Calculated properties

Crystal  Symmetry  Case  Method  Adsorption energy of whole N2 in RPBE [eV]
Ru4Ir3 intermetallic  #176  (0001) face  RPBE  -0.27
Ta2ZnGa5  P-4m2  (112) surface  RPBE  -0.67
Sc3Ti5N8 (scandium titanium nitride)  #166  (01-12) face  RPBE  -0.10
Ni8Si2P  #12  (40-1) face  RPBE  -0.77
BaLaSi2 (barium lanthanum silicide)  #63  (010) face  RPBE  -0.60
ThScGe4 (thorium scandium germanide)  #38  (102) face  RPBE  -0.26
Mn11Sn8 intermetallic  #62  (100) face  RPBE  -0.52
cubic BaMoO3  -  (100) face  RPBE  -0.65
WC-type vanadium nitride  -  (10-11) face  RPBE  -0.81
RuIr7 intermetallic  #225  (111) face  RPBE  -0.30
NbSi (niobium silicide)  #63  (111) face  RPBE  -0.28
DyGa3 intermetallic  #221  (211) face  RPBE  -0.31
Th2CoC (thorium cobalt carbide)  #63  (010) face  RPBE  -0.73
YNb2Ga4  I4/mmm  (101) surface  RPBE  -0.50
Ti4NH3  #166  (0001) face  RPBE  -3.42
Ni7Si3 (nickel silicide)  #12  (510) face  RPBE  -0.24